Calculated properties

r2SCAN gives Ba2SrCa (space group P2/m) a plasma frequency of 1.84 eV, a rms Fermi velocity of 2.64 ×10⁵ m/s, a resistivity times mean free path of 42.2 ×10⁻¹⁶ Ω m², a lowest plasma frequency of 1.55 eV, a highest plasma frequency of 2.20 eV and a resistivity times mean free path along best axis of 31.1 ×10⁻¹⁶ Ω m².

r2SCAN predicts that InRh2Ti (space group No. 123) has a unscreened plasma energy of free electrons of 4.21 eV, a least unscreened plasma energy over polarisations of 2.94 eV, a lowest plasmon of 12.48 eV, a sunlight absorbed by an opaque piece of 48 %, a daylight through a 10 nm film of 20 % and a width of hyperbolic range of 0.00 eV.

r2SCAN gives BaIn6Sn (space group No. 123) a permittivity at 633 nm (ε1) of -4.0 and a permittivity at 633 nm (ε2) of 28.

r2SCAN predicts that Sr2PuZrN4 (space group P2/m) has a site moments (Pu) of 3.68 μB.

r²SCAN+rVV10 predicts that Br6CeNa2 (space group No. 148) has an elastic constant (C15) of -2.0 GPa.

r2SCAN predicts that CaMgPb (space group No. 62) has an elastic constant (C11) of 82.2 GPa, an elastic constant (C12) of 17.6 GPa, an elastic constant (C13) of 16.9 GPa, an elastic constant (C22) of 89.8 GPa, an elastic constant (C23) of 26.9 GPa and an elastic constant (C33) of 73.4 GPa.

r²SCAN+U gives BiMnO6Sb (space group No. 102) an electrons per atom (filled shells, Sb 5s) of 0.7, a band centre from the Fermi level (filled shells, Sb 5s) of -9.43 eV, an electrons per atom (filled shells, Sb 5p) of 1.1, a band centre from the Fermi level (filled shells, Sb 5p) of -6.07 eV, an electrons per atom (filled shells, O 2p) of 5.0 and a band centre from the Fermi level (filled shells, O 2p) of -4.00 eV.

r2SCAN predicts that SrSnSiS4 (space group P21/m) has an electron density of states mass of 2.0 m_e, an effective density of conduction states at 300 K of 6.9e+19 per cm³, a distance to the next conduction band of 0.30 eV, a hole mass of 0.96 m_e, a hole density of states mass of 1.5 m_e and an effective density of valence states at 300 K of 4.5e+19 per cm³.

r2SCAN predicts that CuAg8 (space group P-31m) has a mean Bader basin volume (Cu) of 13.7 Å³ and a mean Bader basin volume (Ag) of 17.1 Å³.

r²SCAN+rVV10 gives C32H32Br2N4Pd (space group No. 2) a mean Bader charge (N) of -1.26 e, a mean Bader charge (H) of 0.07 e, a mean Bader charge (Pd) of 0.63 e, a mean Bader charge (C) of 0.09 e and a mean Bader charge (Br) of -0.49 e.

r²SCAN+rVV10 predicts that Cs2GaScTe4 (space group No. 70) has an energy above hull of 66 meV/atom, a cohesive energy of 3.48 eV/atom, a density of 4.41 g/cm³ and a formation energy with spin-orbit coupling of -1.120 eV/atom.

r2SCAN predicts that HfRhSi2 (space group No. 62) has an interband ε2 (3 eV) of 22 and an interband ε2 (5 eV) of 12.

r2SCAN predicts that CuO8Pb2Pu (space group No. 12) has a volume of 14 Å³/atom.

r2SCAN predicts that Cs2LiVO4 (space group Cmc21) has a shear modulus of 11.8 GPa, a Young's modulus of 31.6 GPa, a Poisson ratio of 0.34, a density of 4.25 g/cm³, a hydrostatic bulk modulus of 31.8 GPa and a universal anisotropy index of 2.4.

r2SCAN gives CHfInTi (space group No. 164) (remark: metallic, and in good metals electrons carry most of the heat) a bulk over shear modulus of 1.34, a longitudinal sound speed of 5.51 km/s, a transverse sound speed of 3.37 km/s, a mean sound speed of 3.73 km/s, a Debye temperature of 437 K and a minimum lattice thermal conductivity of 1.1 W/(m K).

r2SCAN predicts that Al3Hf2Mn (space group No. 194) has an electrons per atom (filled shells, Hf 5d) of 3.1, a band centre from the Fermi level (filled shells, Hf 5d) of -1.78 eV, an electrons per atom (filled shells, Mn 3d) of 5.7, a band centre from the Fermi level (filled shells, Mn 3d) of -2.59 eV, an electrons per atom (filled shells, Al 3p) of 2.4 and a band centre from the Fermi level (filled shells, Al 3p) of -3.38 eV.

r2SCAN predicts that Cs2KCmF6 (space group P-1) has a mean Bader charge (Cs) of 0.92 e, a mean Bader charge (K) of 0.89 e, a mean Bader charge (Cm) of 2.26 e and a mean Bader charge (F) of -0.83 e.

r²SCAN+rVV10 predicts that B2O6Pu (space group No. 5) has a site moments (Pu) of 1.64 μB.

r2SCAN predicts that BaCa2(PO4)2 (space group R-3) has a bulk over shear modulus of 2.60, a longitudinal sound speed of 5.68 km/s, a transverse sound speed of 2.86 km/s, a mean sound speed of 3.21 km/s, a Debye temperature of 411 K and a minimum lattice thermal conductivity of 1.2 W/(m K).

r2SCAN predicts that Cr2Si2Th (space group No. 139) has a reflectance (450 nm) of 51 %, a reflectance (550 nm) of 50 %, a reflectance (633 nm) of 50 % and a reflectance (650 nm) of 49 %.

r2SCAN predicts that Ca3Ga4Ir4 (space group No. 217) has a states at the Fermi level per eV per atom of its element (Ca 3d) of 0.20, a states at the Fermi level per eV per atom of its element (Ir 5d) of 0.46, a states at the Fermi level per eV per atom of its element (Ga 4s) of 0.054 and a states at the Fermi level per eV per atom of its element (Ga 4p) of 0.29.

r²SCAN+U gives F9Ni2Rb3Sr (space group No. 164) an energy above hull of 32 meV/atom and a density of 4.48 g/cm³.

r2SCAN predicts that Mg2IrSn2 (space group C2/m) has a plasma frequency of 4.48 eV, a rms Fermi velocity of 6.75 ×10⁵ m/s, a resistivity times mean free path of 17.8 ×10⁻¹⁶ Ω m², a lowest plasma frequency of 3.32 eV, a highest plasma frequency of 5.30 eV and a resistivity times mean free path along best axis of 13.3 ×10⁻¹⁶ Ω m².

r2SCAN predicts that IrSc2Si2 (space group No. 127) has a mean interband ε2 from 800 to 2500 nm of 18.

r2SCAN gives Al6Ga2La (space group No. 123) a resistivity times mean free path along worst axis of 15.5 ×10⁻¹⁶ Ω m².

r²SCAN+rVV10 predicts that C14H9BrN4O (space group No. 12) has a theoretical least direct gap of 2.93 eV.

r2SCAN predicts that Ca2Ga3Ni (space group No. 8) has an elastic constant (C44) of 44.9 GPa, an elastic constant (C55) of 30.6 GPa, an elastic constant (C66) of 40.6 GPa, an elastic constant (C15) of -10.6 GPa, an elastic constant (C25) of 17.7 GPa and an elastic constant (C35) of -9.0 GPa.

r2SCAN gives Au2F8Pt (space group No. 14) a site moments (Pt) of 0.07 μB and a site moments (Au) of 0.50 μB.

r2SCAN predicts that Ba3MoO6 (space group No. 12) has an electron effective mass of 0.95 m_e.

r²SCAN+rVV10 shifted to the HSE06 gap predicts that Cl8H2PuTl (space group No. 2) has a theoretical onset above band gap of 0.36 eV, an onset of direct absorption at 10 per μm of 2.71 eV, a direct absorption at 589 nm of 0.80 per μm and an efficiency of an ideal solar cell 0.5 μm thick by direct absorption of 16.5 %.

r2SCAN predicts that GaMg5Rh6 (space group No. 71) has a width of hyperbolic range of 0.00 eV and a mean interband ε2 from 800 to 2500 nm of 18.

r2SCAN predicts that CuMnRbSe2 (space group No. 119) has a theoretical band gap of 1.9 eV.